First-principles data

Heusler Rh2CuSn [Fm-3m] by TASK (remark: not checked against measurements) → ballistic conductance per unit area across the (001) plane 0.578 ×10¹⁵ S/m², ballistic conductance per unit area across the (110) plane 0.527 ×10¹⁵ S/m², ballistic conductance per unit area across the (111) plane 0.546 ×10¹⁵ S/m², orientation-averaged ballistic conductance per unit area 0.547 ×10¹⁵ S/m²
V3GeC [Cmcm], r²SCAN meta-GGA geometry, axes labelled b, c, a from longest to shortest by HSE → ballistic conductance per unit area across the (001) plane 0.599 ×10¹⁵ S/m², ballistic conductance per unit area across the (100) plane 0.351 ×10¹⁵ S/m², ballistic conductance per unit area across the (010) plane 0.384 ×10¹⁵ S/m², ballistic conductance per unit area across the (110) plane 0.353 ×10¹⁵ S/m², ballistic conductance per unit area across the (101) plane 0.425 ×10¹⁵ S/m², ballistic conductance per unit area across the (011) plane 0.571 ×10¹⁵ S/m²
β-Ta2H [C222], relaxed using the r2SCAN functional, a the shortest axis and c the longest by GGA-PBEsol → ballistic conductance per unit area across the (001) plane 0.768 ×10¹⁵ S/m², ballistic conductance per unit area across the (100) plane 0.951 ×10¹⁵ S/m², ballistic conductance per unit area across the (010) plane 0.793 ×10¹⁵ S/m², ballistic conductance per unit area across the (110) plane 0.877 ×10¹⁵ S/m², ballistic conductance per unit area across the (101) plane 0.884 ×10¹⁵ S/m², ballistic conductance per unit area across the (011) plane 0.834 ×10¹⁵ S/m²
AlScAu2 [Fm-3m] by r²SCAN (remark: not checked against measurements; the lattice has imaginary phonons at 295 K in one or more functionals) → ballistic conductance per unit area across the (001) plane 0.689 ×10¹⁵ S/m², ballistic conductance per unit area across the (110) plane 0.717 ×10¹⁵ S/m², ballistic conductance per unit area across the (111) plane 0.764 ×10¹⁵ S/m², orientation-averaged ballistic conductance per unit area 0.724 ×10¹⁵ S/m²
CoSb2 [Pnnm], r2SCAN structure, axes c < a < b by HSE → ballistic conductance per unit area across the (111) plane 0.384 ×10¹⁵ S/m²
L21 SnNi2Mg by HSE (remark: not checked against measurements) → ballistic conductance per unit area across the (001) plane 0.906 ×10¹⁵ S/m², ballistic conductance per unit area across the (110) plane 0.910 ×10¹⁵ S/m², ballistic conductance per unit area across the (111) plane 0.935 ×10¹⁵ S/m², orientation-averaged ballistic conductance per unit area 0.917 ×10¹⁵ S/m²
ZrNbP [Pnma], r2SCAN structure, axes b < a < c by r²SCAN + SOC → ballistic conductance per unit area across the (001) plane 0.379 ×10¹⁵ S/m², ballistic conductance per unit area across the (100) plane 0.392 ×10¹⁵ S/m², ballistic conductance per unit area across the (010) plane 0.337 ×10¹⁵ S/m², ballistic conductance per unit area across the (110) plane 0.353 ×10¹⁵ S/m², ballistic conductance per unit area across the (101) plane 0.392 ×10¹⁵ S/m², ballistic conductance per unit area across the (011) plane 0.343 ×10¹⁵ S/m²
YNi4Si [Cmmm], with the a axis shorter than b by RPBE (remark: not checked against measurements) → ballistic conductance per unit area across the (001) plane 0.659 ×10¹⁵ S/m², ballistic conductance per unit area across the (100) plane 0.561 ×10¹⁵ S/m², ballistic conductance per unit area across the (010) plane 0.706 ×10¹⁵ S/m², ballistic conductance per unit area across the (110) plane 0.591 ×10¹⁵ S/m², ballistic conductance per unit area across the (101) plane 0.626 ×10¹⁵ S/m², ballistic conductance per unit area across the (011) plane 0.694 ×10¹⁵ S/m²
Ir3Y2Si5 [Ibam], relaxed using the r2SCAN functional, c the shortest axis and b the longest by LAK → ballistic conductance per unit area across the (111) plane 0.274 ×10¹⁵ S/m²
YNi2P2 [I4/mmm], r2SCAN structure by r²SCAN → ballistic conductance per unit area across the (001) plane 0.514 ×10¹⁵ S/m², ballistic conductance per unit area across the (100) plane 0.446 ×10¹⁵ S/m², ballistic conductance per unit area across the (110) plane 0.439 ×10¹⁵ S/m², ballistic conductance per unit area across the (101) plane 0.469 ×10¹⁵ S/m², ballistic conductance per unit area across the (111) plane 0.453 ×10¹⁵ S/m²
HfNiGe [Pnma], r2SCAN structure, axes b < a < c by GGA-PBEsol → ballistic conductance per unit area across the (001) plane 0.0716 ×10¹⁵ S/m², ballistic conductance per unit area across the (100) plane 0.0533 ×10¹⁵ S/m², ballistic conductance per unit area across the (010) plane 0.0857 ×10¹⁵ S/m², ballistic conductance per unit area across the (110) plane 0.0805 ×10¹⁵ S/m², ballistic conductance per unit area across the (101) plane 0.0681 ×10¹⁵ S/m², ballistic conductance per unit area across the (011) plane 0.0835 ×10¹⁵ S/m²
antiperovskite SnY3C, r2SCAN-relaxed structure by r²SCAN → ballistic conductance per unit area across the (001) plane 0.352 ×10¹⁵ S/m², ballistic conductance per unit area across the (110) plane 0.324 ×10¹⁵ S/m², ballistic conductance per unit area across the (111) plane 0.319 ×10¹⁵ S/m²
PdAsS [P2_13], r2SCAN-relaxed structure by HSE → ballistic conductance per unit area across the (001) plane 0.303 ×10¹⁵ S/m², ballistic conductance per unit area across the (110) plane 0.313 ×10¹⁵ S/m², ballistic conductance per unit area across the (111) plane 0.325 ×10¹⁵ S/m²
Al3NiY [Pnma], r2SCAN-optimized geometry with lattice parameters b < a < c by r²SCAN → ballistic conductance per unit area across the (111) plane 0.524 ×10¹⁵ S/m²
Heusler Zn2AuAg, r2SCAN-relaxed structure by r²SCAN + SOC → ballistic conductance per unit area across the (001) plane 0.861 ×10¹⁵ S/m², ballistic conductance per unit area across the (110) plane 0.848 ×10¹⁵ S/m², ballistic conductance per unit area across the (111) plane 0.878 ×10¹⁵ S/m²
Ni3Sb [Pmmn], with the a axis shorter than b by LAK (remark: not checked against measurements) → ballistic conductance per unit area across the (111) plane 0.900 ×10¹⁵ S/m², orientation-averaged ballistic conductance per unit area 0.876 ×10¹⁵ S/m²